| crystal | case | functional | result |
|---|---|---|---|
| Zn-substituted m-phase Hf0.5Zr0.5O2 (P21/c) with a Zn cation fraction of 3.12% and a compensating O-vacancy fraction of 1.56% | in-plane lattice fixed to the polar phase's (111) plane at +2% biaxial strain, most stable orientation of this phase, one Zr16Hf15ZnO63 special quasirandom structure | r²SCAN+rVV10 | effective CN of Zn 5.6; average length of bonds to Zn 2.124 Å; effective CN of Hf 6.7; average length of bonds to Hf 2.124 Å; effective CN of Zr 6.6; average length of bonds to Zr 2.136 Å |
| zinc blende ZnO doped with 4.17% Co on the cation sites | zero external stress, random alloy modelled by one Zn46Co2O48 SQS | r²SCAN+rVV10 | effective CN of Zn 4.0; average length of bonds to Zn 1.965 Å; effective CN of Co 4.0; average length of bonds to Co 1.967 Å; effective CN of O 4.0; average length of bonds to O 1.965 Å |